HSE06-D3(BJ)//r²SCAN+rVV10 predicts that the reaction Si(SiH3)4(g) → Si(SiH3)3* + SiH3* (dissociative adsorption) at two bonded surface atoms (bare Si and bare Si) on otherwise H-terminated Si(110) (lateral cell size 1.25 nm²) (remark: not checked against measurements) has a reactant adsorption energy (negative if bound) of -0.95 eV and an energy change on forming the product from the separated reactants of -2.68 eV. HSE06-D3(BJ)//r²SCAN+rVV10 predicts that the etch step (*O)SiF3 + HBr(g) → *OH + SiBrF3(g) (HBr breaking the last Si-O back bond; once the site has reacted with 2 HF) on α-cristobalite SiO2(101) with 4.9 single silanols per nm² (1.63 nm² cell) (remark: not checked against measurements; a proton is already shared or passed in the adsorbed state) has a reactant adsorption energy (negative if bound) of -0.39 eV. r²SCAN+rVV10 predicts that the etch step (*Ge)2(*GeBr)GeBr + MeOH(g) → (*Ge)2(*GeBr)Ge(OCH3) + HBr(g) (MeOH replacing Br) on Ge(100)(2×1) with two Br atoms per dimer (one on each Ge) (1.28 nm² slab model) (remark: not checked against measurements) has a reactant adsorption energy (negative if bound) of -0.23 eV, a ΔE (separated reactants → separated products) of 0.65 eV, an energy of reaction from infinitely separated reactants to surface-bound products prior to desorption of 0.39 eV and an E_des of the gaseous product of 0.26 eV.